Calculated properties

1. Si4Ti2W3 (P21/c, No. 14): DFT (r2SCAN) mean Bader charge (Ti) 1.36 e, mean Bader charge (W) 0.07 e, mean Bader charge (Si) -0.74 e
2. Na2PuRb2Se4 (C2/m, No. 12): r2SCAN+rVV10 energy of formation -1.4 eV/atom
3. Ca2In2Mg2N (I41/amd, No. 141): DFT (r2SCAN) elastic constant (C11) 120 GPa, elastic constant (C12) 9.6 GPa, elastic constant (C13) 38.7 GPa, elastic constant (C33) 89.1 GPa, elastic constant (C44) 53.8 GPa, elastic constant (C66) 30.2 GPa
4. LaZn2Sn2 (I4/mmm): DFT (r2SCAN) permittivity at 633 nm (ε1) -0.33, permittivity at 633 nm (ε2) 21
5. Al3CuPd2Zn3 (P-62m, No. 189): DFT (r2SCAN) plasma frequency 6.00 eV, rms Fermi velocity 8.79 ×10⁵ m/s, resistivity times mean free path 14.0 ×10⁻¹⁶ Ω m², lowest plasma frequency 4.89 eV, highest plasma frequency 6.49 eV, resistivity times mean free path along best axis 12.9 ×10⁻¹⁶ Ω m²
6. MgCo6AsP3 (Amm2): DFT (r2SCAN) mean Bader charge (Mg) 1.67 e, mean Bader charge (Co) 0.13 e, mean Bader charge (As) -0.54 e, mean Bader charge (P) -0.63 e
7. AgP3S6 (P2/c): r2SCAN+rVV10 shifted to the HSE06 gap calculated onset above band gap 0.23 eV, onset of direct absorption at 10 per μm 2.90 eV, direct absorption at 589 nm 0.00 per μm, efficiency of an ideal solar cell 0.5 μm thick by direct absorption 7.1 %
8. CaCu2In (Pnma, No. 62): DFT (r2SCAN) electrons per atom (filled shells, Cu 3d) 9.8, band centre from the Fermi level (filled shells, Cu 3d) -3.12 eV, electrons per atom (filled shells, In 5s) 1.4, band centre from the Fermi level (filled shells, In 5s) -5.94 eV, electrons per atom (filled shells, In 5p) 3.1, band centre from the Fermi level (filled shells, In 5p) -2.43 eV